K2MgCoH6 in P-3m1 by r²SCAN+rVV10 => density of states N(E) averaged over approximately EF ± 0.2 eV 0.293 states/eV per atom